DFT results

With r2SCAN meta-GGA, we obtain for a sheet of Al3Se2S a mean nearest-neighbour (NN) spacing of 2.390 Å, a height difference Δz between the highest and lowest atoms of 4.929 Å, a cell length a of 3.694 Å, a b of 19.17 Å and a mean interatomic distance between aluminum and its 4 nearest neighbouring atoms of 2.448 Å.
With DFT (PBEsol), we obtain for the (100) surface plane of anti-K2NiF4-type Ca4As2O (9.0 Å film) a mean nearest-neighbour (NN) spacing of 2.548 Å, a film thickness measured between the outermost atomic centers of 7.050 Å and a minimum interatomic distance of 2.250 Å.
With DFT (PBEsol), we obtain for the (10-10) surface plane of TiCoSi [No. 189] (10.3 Å film) a mean nearest-neighbour (NN) spacing of 2.391 Å, a film thickness measured between the outermost atomic centers of 9.248 Å and a minimum interatomic distance of 2.272 Å.
Calculations on a two-dimensional crystal of HfS2 [No. 194] (1 layer) with rev-vdW-DF2 yield a mean nearest-neighbour (NN) spacing of 2.562 Å, a height difference Δz between the highest and lowest atoms of 3.134 Å and a cell length a of 3.511 Å.
Calculations on the (11-20) surface plane of GaAlN2 [No. 160] (4.7 Å film) with r2SCAN meta-GGA yield a mean nearest-neighbour (NN) spacing of 1.830 Å, a film thickness measured between the outermost atomic centers of 3.243 Å and a minimum interatomic distance of 1.789 Å.
Calculations on the (010) surface of RhIrO4 [Cmmm] (6.4 Å film) with DFT (PBEsol) yield a mean nearest-neighbour (NN) spacing of 1.947 Å, a film thickness measured between the outermost atomic centers of 5.737 Å and a minimum interatomic distance of 1.940 Å.
With rev-vdW-DF2, we obtain for a two-dimensional crystal of GeSb2SeTe3 [No. 8] (2 layers) a mean nearest-neighbour (NN) spacing of 2.915 Å, a height difference Δz between the highest and lowest atoms of 24.70 Å and a mean spacing of neighbouring layers of 13.71 Å.
With DFT (PBEsol), we obtain for the (11-20) surface plane of LiInTe2 [No. 156] (9.0 Å film) a mean nearest-neighbour (NN) spacing of 2.700 Å, a film thickness measured between the outermost atomic centers of 7.822 Å and a minimum interatomic distance of 2.617 Å.
With DFT (PBE), we obtain for the (0001) surface plane of CaMg2Sb2 [No. 164] (15.2 Å film) a mean nearest-neighbour (NN) spacing of 2.911 Å, a film thickness measured between the outermost atomic centers of 12.69 Å and a minimum interatomic distance of 2.773 Å.
With r2SCAN meta-GGA, we obtain for the (111) surface plane of L12 CeAl3 (19.9 Å film) a mean nearest-neighbour (NN) spacing of 2.964 Å, a film thickness measured between the outermost atomic centers of 17.59 Å and a minimum interatomic distance of 2.769 Å.
With DFT (PBEsol), we obtain for the (100) surface plane of TeSe5 [No. 5] (21.0 Å film) a mean nearest-neighbour (NN) spacing of 2.461 Å, a film thickness measured between the outermost atomic centers of 19.57 Å and a minimum interatomic distance of 2.325 Å.
With r2SCAN meta-GGA, we obtain for the (001) surface plane of orthorhombic BaCl2 [No. 62] (18.7 Å film) a mean nearest-neighbour (NN) spacing of 3.088 Å, a film thickness measured between the outermost atomic centers of 17.41 Å and a minimum interatomic distance of 3.035 Å.
Calculations on the (11-20) surface plane of InGa2AlSb4 [No. 156] (8.8 Å film) with DFT (PBEsol) yield a mean nearest-neighbour (NN) spacing of 2.659 Å, a film thickness measured between the outermost atomic centers of 7.597 Å and a minimum interatomic distance of 2.607 Å.
Calculations on the (010) surface plane of AlNbO4 [No. 30] (9.2 Å film) with DFT (PBEsol) yield a mean nearest-neighbour (NN) spacing of 1.840 Å, a film thickness measured between the outermost atomic centers of 8.916 Å and a minimum interatomic distance of 1.783 Å.
With PBE+D3(BJ), we obtain for a two-dimensional crystal of InS [No. 194] (3 layers) a mean nearest-neighbour (NN) spacing of 2.529 Å, a height difference Δz between the highest and lowest atoms of 21.35 Å and a mean spacing of neighbouring layers of 8.085 Å.
Calculations on the (11-20) surface plane of NiAl3 [No. 166] (7.0 Å film) with DFT (PBEsol) yield a mean nearest-neighbour (NN) spacing of 2.476 Å, a film thickness measured between the outermost atomic centers of 5.677 Å and a minimum interatomic distance of 2.312 Å.
Calculations on Sr2HfZrO6 [No. 160] with DFT (PBE) (remark: doubtful) yield a mean nearest-neighbour (NN) spacing of 2.196 Å and a mean interatomic distance between strontium and its 3 nearest neighbouring atoms of 2.755 Å.
Calculations on a sheet of alpha-HgI2 [P42/nmc] (3 layers) with r2SCAN+D3(BJ) yield a mean nearest-neighbour (NN) spacing of 2.827 Å, a height difference Δz between the highest and lowest atoms of 16.25 Å and a mean spacing of neighbouring layers of 6.347 Å.
Calculations on a two-dimensional crystal of CdNiCl4 [No. 12] (1 layer) with rVV10 yield a mean nearest-neighbour (NN) spacing of 2.483 Å, a height difference Δz between the highest and lowest atoms of 2.879 Å, a cell length a of 3.662 Å and a b of 6.471 Å.
With DFT (PBEsol), we obtain for the (110) surface plane of NiAg3 [No. 123] (6.0 Å film) a mean nearest-neighbour (NN) spacing of 2.611 Å, a film thickness measured between the outermost atomic centers of 4.204 Å and a minimum interatomic distance of 2.499 Å.
Calculations on a thin film exposing the (100) face of Y3Au2 (about 8 Å thick, with Cu for the outermost Au) with DFT (PBEsol) yield a mean nearest-neighbour (NN) spacing of 2.818 Å, a height difference Δz between the highest and lowest atoms of 6.088 Å and a nearest-neighbour separation between a substitutional atom and the host film of 2.722 Å.
With DFT (PBEsol), we obtain for the (100) surface plane of Hf4PtCd [No. 12] (5.6 Å film) a mean nearest-neighbour (NN) spacing of 2.827 Å, a film thickness measured between the outermost atomic centers of 3.437 Å and a minimum interatomic distance of 2.806 Å.
With DFT (PBEsol), we obtain for the (110) surface of WMo [Cmme] (7.7 Å film) a mean nearest-neighbour (NN) spacing of 2.570 Å, a film thickness measured between the outermost atomic centers of 6.072 Å and a minimum interatomic distance of 2.518 Å.
With DFT (PBEsol), we obtain for the (11-20) surface of Si2CGe [P3m1] (3.4 Å film) a mean nearest-neighbour (NN) spacing of 1.920 Å, a film thickness measured between the outermost atomic centers of 2.861 Å and a minimum interatomic distance of 1.767 Å.